{"formula": "chlorine at the Σ13 (320) symmetric tilt boundary about the [001] axis in fcc copper", "case": "on Cu sites, solute coverage 4.34 atoms/nm²", "xc": "r2SCAN + Landauer transport", "remark": "this method missed its lab check on pure metals' clean boundaries; the solute changed the boundary's structure; may not be converged", "excess specific resistance relative to the clean boundary [fΩ m²]": 0.811, "areal resistance [fΩ m²]": 0.928, "mean probability of electron backscattering at the interface [%]": 52.0, "Landauer–Büttiker conductance per unit area [×10¹⁵ S/m²]": 0.5599}
{"formula": "Ru at the Σ3 (111)[1-10] symmetric tilt grain boundary in bcc Mo", "case": "on Mo sites, solute coverage 5.82 atoms/nm²", "xc": "PBEsol + Landauer transport", "remark": "the same calculation in r2SCAN missed its lab check on pure metals' clean boundaries; may not be converged", "excess specific resistance relative to the clean boundary [fΩ m²]": 0.399, "areal resistance [fΩ m²]": 1.17, "mean probability of electron backscattering at the interface [%]": 59.4, "Landauer–Büttiker conductance per unit area [×10¹⁵ S/m²]": 0.5074}
{"formula": "Sn at the (11-21)[1-100] symmetric tilt grain boundary in hcp Ru", "case": "on Ru sites, solute coverage 4.77 atoms/nm²", "xc": "LAK + Landauer transport", "remark": "the same calculation in r2SCAN missed its lab check on pure metals' clean boundaries; the solute changed the boundary's structure; may not be converged", "excess specific resistance relative to the clean boundary [fΩ m²]": 0.314, "areal resistance [fΩ m²]": 0.712, "mean probability of electron backscattering at the interface [%]": 52.8, "Landauer–Büttiker conductance per unit area [×10¹⁵ S/m²]": 0.7419}
{"formula": "sulfur replacing ruthenium at a Σ5 (210)[001] symmetrical tilt boundary in CsCl-structured RuAl", "case": "2.51 solutes per nm² of boundary", "xc": "r2SCAN + Landauer transport", "remark": "this method missed its lab check on pure metals' clean boundaries; may not be converged", "excess specific resistance relative to the clean boundary [fΩ m²]": 0.14, "areal resistance [fΩ m²]": 1.95, "mean probability of electron backscattering at the interface [%]": 72.2, "Landauer–Büttiker conductance per unit area [×10¹⁵ S/m²]": 0.3711}